{"compound": "Al2GaInO6", "space_group": "R3", "system": "neutral Ga-on-In antisite, 40-atom supercell, referenced to the pure elements", "method": "LAK", "remark": "doubtful: it includes the strain energy of another functional's geometry", "ΔE_f [eV]": -0.70}
{"compound": "AgCu3Ni2Sn2", "space_group": "Pm", "system": "neutral Sn-site vacancy (site 2 of 2), 32-atom supercell, referenced to the pure elements", "method": "DFT-r2SCAN", "remark": "doubtful: it includes the strain energy of another functional's geometry", "ΔE_f [eV]": 0.65}